DFT results

GGA-PBEsol gives Ag3Al3Co2 (010) (Cm) (4.3 Å thick film) a net magnetic moment of 0.3 μB per atom.

r2SCAN+SOC predicts that BaCuGa2Pd (P4/nmm) has a density of states within about 0.2 eV of the Fermi level of 0.449 states/eV per atom.

GGA-PBEsol predicts that the (110) surface of Co2Pd3Ni4 (C2/m) (10.2 Å film) has a theoretical band gap of 0.0 eV.

r²SCAN predicts that the point defect Ti_Ga in GaLiSe4Zn2 (I-42m) (substitution level 1/4) has a lattice constant a of 5.730 Å, a lattice constant c of 11.26 Å, a mean distance from the doped site to its 4 nearest neighbours of 2.474 Å and a change in volume per atom of 0.854 %.

BEEF-vdW gives LaTeSe2O (P4/nmm) (remark: doubtful: it includes the strain energy of another functional's geometry) a formation energy of -1.6 eV per atom.

r²SCAN predicts that the point defect Bi_Ti (site 1 of 4) in N8NbTi7 (R-3m) (x_Bi = 14.3%) has a density of states within about 0.4 eV of the Fermi level of 0.361 states/eV per atom.

r²SCAN predicts that titanium (11-20) (R-3m) (4.3 Å thick film) has a mean distance to the nearest neighbour of 2.698 Å, a distance between the film's outermost nuclei of 2.731 Å and a shortest distance between two atoms of 2.679 Å.

PET-MAD-S 1.6 (machine-learned potential) gives PtRhRu2 (110) (P4mm) (5.7 Å thick film) a surface energy of 2.8 J/m².